Simulation summary

Al6MnSi2 [P-62m], (10-10) facet, 5.9 Å slab by HSE12s (remark: doubtful: it includes the strain energy of another functional's geometry) => γ_surf 0.54 J/m²
W2Si [Fddd], (010) facet, 6.3 Å slab by DFT-PBEsol => γ_surf 2.87 J/m²
NiRuTi2Sb2 [I-42d], (110) facet, 10.6 Å slab by DFT-r2SCAN => γ_surf 1.72 J/m²
Mo3Nb2Ta [P4/mmm], (110) facet, 9.0 Å slab by SevenNet-0 (machine-learned potential) => γ_surf 2.51 J/m²
Ag2SeO4 [Fddd], (001) surface, 9.4 Å film by r2SCAN+D3(BJ) => γ_surf 0.50 J/m²
NiAs-type ScTe, (11-20) facet, 10.1 Å slab by DFT-HSE06 (remark: doubtful: it includes the strain energy of another functional's geometry) => γ_surf 0.73 J/m²
Ag3PTe4 [Pmn21], (110) facet, 11.3 Å slab by GAM (remark: doubtful: it includes the strain energy of another functional's geometry) => γ_surf 0.08 J/m²
ZrRb2Cl4Br2 [C2/m], (010) facet, 14.5 Å slab by HSEsol (remark: doubtful: it includes the strain energy of another functional's geometry) => γ_surf 0.07 J/m²
NaBGeO4 [I-4], (100) surface, 12.1 Å film by DFT-PBEsol => γ_surf 1.42 J/m²
Ni4PdFe [C2/m], (110) facet, 6.4 Å slab by DFT-r2SCAN => γ_surf 2.36 J/m²
AlInP2 [I-42d], (110) facet, 4.0 Å slab by DFT-PBEsol => γ_surf 0.69 J/m²
Mo3W2Nb4 [P-3m1], (11-20) facet, 6.8 Å slab by DFT-PBEsol => γ_surf 3.06 J/m²
IrRh4 [I4/m], (110) surface, 8.5 Å film by DFT-r2SCAN => γ_surf 2.80 J/m²
In2CuAgTe4 [I-42m], (100) facet, 15.8 Å slab by PET-OMat-S (machine-learned potential) => γ_surf 0.56 J/m²
Al12Co [Im-3], (001) facet, 11.1 Å slab by optPBE-vdW (remark: doubtful: it includes the strain energy of another functional's geometry) => γ_surf 0.96 J/m²
V5TaC6 [C2/m], (010) facet, 13.3 Å slab by HSEsol (remark: doubtful: it includes the strain energy of another functional's geometry) => γ_surf 3.38 J/m²